BaMg2Ag4 (space group I4/mmm)
functional: DFT (r2SCAN)
basal-plane resistivity due to electron-phonon scattering at 300 K: 19.57 μΩ-cm
c-axis electron-phonon resistivity at 300 K: 17.87 μΩ-cm
electron-phonon coupling parameter: 0.258
electron MFP at 300 K: 12.55 nm

CuNiSb (space group P4/nmm)
functional: DFT (r2SCAN)
basal-plane resistivity due to electron-phonon scattering at 300 K: 14.85 μΩ-cm
c-axis electron-phonon resistivity at 300 K: 14.76 μΩ-cm
electron-phonon coupling parameter: 0.393
electron MFP at 300 K: 6.731 nm

PtAgCu (space group P3m1)
functional: DFT (r2SCAN)
basal-plane resistivity due to electron-phonon scattering at 300 K: 3.593 μΩ-cm
c-axis electron-phonon resistivity at 300 K: 4.665 μΩ-cm
electron-phonon coupling parameter: 0.179
electron MFP at 300 K: 25.74 nm

IrRh₂Pt (space group I4̄m2)
functional: DFT (r2SCAN)
basal-plane resistivity due to electron-phonon scattering at 300 K: 7.517 μΩ-cm
c-axis electron-phonon resistivity at 300 K: 8.849 μΩ-cm
electron-phonon coupling parameter: 0.435
electron MFP at 300 K: 6.237 nm

Mg₄IrCu₃ (space group P4/mmm)
functional: DFT (r2SCAN)
basal-plane resistivity due to electron-phonon scattering at 300 K: 8.132 μΩ-cm
c-axis electron-phonon resistivity at 300 K: 11.10 μΩ-cm
electron-phonon coupling parameter: 0.312
electron MFP at 300 K: 12.79 nm

CuInSn (space group P4₂/mmc)
functional: DFT (r2SCAN)
basal-plane resistivity due to electron-phonon scattering at 300 K: 7.816 μΩ-cm
c-axis electron-phonon resistivity at 300 K: 8.730 μΩ-cm
electron-phonon coupling parameter: 0.405
electron MFP at 300 K: 13.42 nm

Zr₃Cu₄Ge₂ (space group P6̄2m)
functional: DFT (r2SCAN)
remark: doubtful
basal-plane resistivity due to electron-phonon scattering at 300 K: 81.70 μΩ-cm
c-axis electron-phonon resistivity at 300 K: 73.87 μΩ-cm
electron-phonon coupling parameter: 0.295
electron MFP at 300 K: 5.145 nm

ZrTaNb₄N₆ (space group P6̄m2)
functional: DFT (r2SCAN)
basal-plane resistivity due to electron-phonon scattering at 300 K: 28.68 μΩ-cm
c-axis electron-phonon resistivity at 300 K: 43.19 μΩ-cm
electron-phonon coupling parameter: 0.237
electron MFP at 300 K: 9.760 nm

TaTiRu₆ (space group P4/mmm)
functional: DFT (r2SCAN)
basal-plane resistivity due to electron-phonon scattering at 300 K: 22.96 μΩ-cm
c-axis electron-phonon resistivity at 300 K: 25.79 μΩ-cm
electron-phonon coupling parameter: 1.202
electron MFP at 300 K: 2.764 nm

LaRu₂GeP (space group I4mm)
functional: DFT (r2SCAN)
basal-plane resistivity due to electron-phonon scattering at 300 K: 46.21 μΩ-cm
c-axis electron-phonon resistivity at 300 K: 15.88 μΩ-cm
electron-phonon coupling parameter: 0.459
electron MFP at 300 K: 6.565 nm

SrAgGaN (space group P4/nmm), in the SrCuGaN lattice
functional: DFT (PBEsol)
basal-plane resistivity due to electron-phonon scattering at 300 K: 15.45 μΩ-cm
c-axis electron-phonon resistivity at 300 K: 81.88 μΩ-cm
electron-phonon coupling parameter: 0.348
electron MFP at 300 K: 12.76 nm

SrCuSn₃ (space group I4mm), in the SrCuGe₃ lattice
functional: DFT (PBEsol)
basal-plane resistivity due to electron-phonon scattering at 300 K: 9.647 μΩ-cm
c-axis electron-phonon resistivity at 300 K: 43.33 μΩ-cm
electron-phonon coupling parameter: 0.280
electron MFP at 300 K: 16.85 nm

CaCu2SiP (space group I4mm)
functional: DFT (r2SCAN)
basal-plane resistivity due to electron-phonon scattering at 300 K: 10.60 μΩ-cm
c-axis electron-phonon resistivity at 300 K: 11.10 μΩ-cm
electron-phonon coupling parameter: 0.202
electron MFP at 300 K: 17.88 nm

HfNiGe (space group P63mc)
functional: DFT (PBEsol)
remark: doubtful
basal-plane resistivity due to electron-phonon scattering at 300 K: 32.06 μΩ-cm
c-axis electron-phonon resistivity at 300 K: 81.37 μΩ-cm
electron-phonon coupling parameter: 0.242
electron MFP at 300 K: 25.78 nm

LaIr₂GeSi (space group I4mm)
functional: DFT (r2SCAN)
basal-plane resistivity due to electron-phonon scattering at 300 K: 29.05 μΩ-cm
c-axis electron-phonon resistivity at 300 K: 9.579 μΩ-cm
electron-phonon coupling parameter: 0.249
electron MFP at 300 K: 11.63 nm

BaNiGa₂ (space group R3̄m)
functional: DFT (PBEsol)
basal-plane resistivity due to electron-phonon scattering at 300 K: 26.98 μΩ-cm
c-axis electron-phonon resistivity at 300 K: 92.16 μΩ-cm
electron-phonon coupling parameter: 0.738
electron MFP at 300 K: 3.979 nm

Sc₂HfO (space group P6₃/mmc)
functional: DFT (r2SCAN)
basal-plane resistivity due to electron-phonon scattering at 300 K: 128.9 μΩ-cm
c-axis electron-phonon resistivity at 300 K: 48.69 μΩ-cm
electron-phonon coupling parameter: 0.835
electron MFP at 300 K: 2.207 nm

AuCu (space group P-6m2)
functional: DFT (r2SCAN)
basal-plane resistivity due to electron-phonon scattering at 300 K: 4.941 μΩ-cm
c-axis electron-phonon resistivity at 300 K: 5.089 μΩ-cm
electron-phonon coupling parameter: 0.319
electron MFP at 300 K: 17.17 nm
experiment: AuCu (Fm-3m): resistivity 14 μΩ cm (atomically disordered)

dihafnium selenide (Hf₂Se) (space group P6₃/mmc)
functional: DFT (r2SCAN)
basal-plane resistivity due to electron-phonon scattering at 300 K: 49.65 μΩ-cm
c-axis electron-phonon resistivity at 300 K: 132.8 μΩ-cm
electron-phonon coupling parameter: 0.256
electron MFP at 300 K: 5.591 nm

AlB (space group R3m)
functional: DFT (PBEsol)
basal-plane resistivity due to electron-phonon scattering at 300 K: 7.320 μΩ-cm
c-axis electron-phonon resistivity at 300 K: 7.335 μΩ-cm
electron-phonon coupling parameter: 0.530
electron MFP at 300 K: 13.96 nm

BaLu₂As₂ (space group I4/mmm)
functional: DFT (r2SCAN)
basal-plane resistivity due to electron-phonon scattering at 300 K: 82.66 μΩ-cm
c-axis electron-phonon resistivity at 300 K: 115.6 μΩ-cm
electron-phonon coupling parameter: 0.611
electron MFP at 300 K: 2.369 nm

La₃SeS₂ (space group P3̄m1), in the Y₃SeS₂ lattice
functional: DFT (r2SCAN)
basal-plane resistivity due to electron-phonon scattering at 300 K: 13.44 μΩ-cm
c-axis electron-phonon resistivity at 300 K: 13.10 μΩ-cm
electron-phonon coupling parameter: 0.336
electron MFP at 300 K: 9.722 nm

MgTi₂B₆ (space group P6/mmm), in the MgSc₂B₆ lattice
functional: DFT (PBEsol)
basal-plane resistivity due to electron-phonon scattering at 300 K: 16.06 μΩ-cm
c-axis electron-phonon resistivity at 300 K: 23.18 μΩ-cm
electron-phonon coupling parameter: 0.326
electron MFP at 300 K: 9.186 nm

BaSrCuZn (space group R3m), in the BaSrPtZn lattice
functional: DFT (r2SCAN)
basal-plane resistivity due to electron-phonon scattering at 300 K: 35.74 μΩ-cm
c-axis electron-phonon resistivity at 300 K: 42.38 μΩ-cm
electron-phonon coupling parameter: 0.405
electron MFP at 300 K: 5.644 nm